Calculated properties

With DFT (r2SCAN), we obtain for MoIr₅ intermetallic (Cmmm, #65) a reflectance (450 nm) of 68 %, a reflectance (550 nm) of 70 %, a reflectance (633 nm) of 72 % and a reflectance (650 nm) of 72 %. Calculations on RhPtBi₂ intermetallic (P3̄m1, #164) with DFT (r2SCAN) yield a reflectance (450 nm) of 53 %, a reflectance (550 nm) of 61 %, a reflectance (633 nm) of 67 % and a reflectance (650 nm) of 68 %. Calculations on the strontium ruthenium rhodium germanide Sr₂RuRhGe₂ (P4̄m2, #115) with DFT (r2SCAN) yield a reflectance (450 nm) of 37 %, a reflectance (550 nm) of 40 %, a reflectance (633 nm) of 46 % and a reflectance (650 nm) of 46 %. Calculations on the yttrium iridium silicide YIrSi₂ (Immm, #71) with DFT (r2SCAN) yield a reflectance (450 nm) of 37 %, a reflectance (550 nm) of 44 %, a reflectance (633 nm) of 42 % and a reflectance (650 nm) of 42 %. Calculations on Y3Al5 (Cmcm) with DFT (r2SCAN) yield a reflectance (450 nm) of 48 %, a reflectance (550 nm) of 49 %, a reflectance (633 nm) of 52 % and a reflectance (650 nm) of 53 %. Calculations on Zr₂ZnGa₂ intermetallic (C2/m, #12) with DFT (r2SCAN) yield a reflectance (450 nm) of 44 %, a reflectance (550 nm) of 46 %, a reflectance (633 nm) of 50 % and a reflectance (650 nm) of 50 %. With DFT (r2SCAN), we obtain for LiScPtIn intermetallic (F4̄3m, #216) a reflectance (450 nm) of 45 %, a reflectance (550 nm) of 52 %, a reflectance (633 nm) of 43 % and a reflectance (650 nm) of 40 %. With DFT (r2SCAN), we obtain for Cu₂AuZnAl intermetallic (P2₁/m, #11) a reflectance (450 nm) of 55 %, a reflectance (550 nm) of 69 %, a reflectance (633 nm) of 77 % and a reflectance (650 nm) of 78 %. Calculations on the lanthanum gold selenide La₅AuSe₄ (Immm, #71) with r2SCAN+rVV10 yield a reflectance (450 nm) of 19 %, a reflectance (550 nm) of 22 %, a reflectance (633 nm) of 39 % and a reflectance (650 nm) of 44 %. With DFT (r2SCAN), we obtain for Ba₂Ag₃In₂ intermetallic (Cmcm, #63) a reflectance (450 nm) of 56 %, a reflectance (550 nm) of 55 %, a reflectance (633 nm) of 55 % and a reflectance (650 nm) of 54 %. Calculations on Sr₂Au₇Ga intermetallic (P4̄m2, #115) with DFT (r2SCAN) yield a reflectance (450 nm) of 43 %, a reflectance (550 nm) of 56 %, a reflectance (633 nm) of 67 % and a reflectance (650 nm) of 67 %. Calculations on ZrPdZnIn intermetallic (F4̄3m, #216) with DFT (r2SCAN) yield a reflectance (450 nm) of 43 %, a reflectance (550 nm) of 44 %, a reflectance (633 nm) of 48 % and a reflectance (650 nm) of 49 %. Calculations on Nb₁₂PdIn₃ intermetallic (Pmmm, #47) with DFT (r2SCAN) yield a reflectance (450 nm) of 58 %, a reflectance (550 nm) of 61 %, a reflectance (633 nm) of 65 % and a reflectance (650 nm) of 65 %. With DFT (r2SCAN), we obtain for HfCu3Si2 (C2/m) a reflectance (450 nm) of 50 %, a reflectance (550 nm) of 49 %, a reflectance (633 nm) of 49 % and a reflectance (650 nm) of 49 %. Calculations on Rh₂ZrAl intermetallic (Fm3̄m, #225) with DFT (r2SCAN) yield a reflectance (450 nm) of 43 %, a reflectance (550 nm) of 32 %, a reflectance (633 nm) of 46 % and a reflectance (650 nm) of 47 %. With DFT (r2SCAN), we obtain for Mg₄Ag₂Ga₅ intermetallic (P2/m, #10) a reflectance (450 nm) of 78 %, a reflectance (550 nm) of 82 %, a reflectance (633 nm) of 82 % and a reflectance (650 nm) of 82 %.